tetragonal ordered Ta0.8Nb0.2Ir (P4/mmm) / r2SCAN+SOC / density of states within about 0.4 eV of the Fermi level 0.772 states/eV per atom
hexagonal Ca5Mg (P-62m) / HSEsol / density of states within about 0.4 eV of the Fermi level 0.831 states/eV per atom
orthorhombic NiBiTe (Pmn2_1), point defect Al_Ni, substituted fraction x = 1/8 / HSE12s / density of states within about 0.4 eV of the Fermi level 0.374 states/eV per atom
Zn3Sb2 (P-1), Te substituting for Sb (site 2 of 2), 1 in 12 / vdW-DF3-opt1 / density of states within about 0.4 eV of the Fermi level 0.178 states/eV per atom
hexagonal HfZr5N6 (P-6m2), neutral point defect v_Hf, 48-atom supercell / hybrid DFT (HSE06) / density of states within about 0.4 eV of the Fermi level 0.213 states/eV per atom
orthorhombic ordered Ta0.5Nb0.5Ni (Imma) / r2SCAN+rVV10 / density of states within about 0.4 eV of the Fermi level 0.568 states/eV per atom / energy of mixing from TaNi and NbNi in the P4/nmm structure 1.147 meV/atom
hexagonal WRh3 (P6_3/mmc), point defect Ti_W, substituted fraction x = 1/6 / hybrid DFT (HSE06) / density of states within about 0.4 eV of the Fermi level 0.508 states/eV per atom
hexagonal Sc6MnBi2 (P-62m), point defect Si_Bi, with 16.7% silicon / BLYP / density of states within about 0.4 eV of the Fermi level 0.864 states/eV per atom
Sr2RuZnO6 (C2/m) / BEEF-vdW / density of states within about 0.4 eV of the Fermi level 0.357 states/eV per atom / spin polarisation near the Fermi level 82.26 % / largest spin moment on one atom 1.296 μB
monoclinic TaNb3As2P2 (C2) / hybrid DFT (HSE06) / density of states within about 0.4 eV of the Fermi level 0.160 states/eV per atom
monoclinic Nb6Mo5Rh (C2/m), neutral point defect v_Mo (site 3 of 3), 24-atom supercell / DFT (LDA) / density of states within about 0.4 eV of the Fermi level 0.706 states/eV per atom
TaNb2W2Mo (Amm2), neutral Mo vacancy, 24-atom cell / DFT (LDA) / density of states within about 0.4 eV of the Fermi level 0.816 states/eV per atom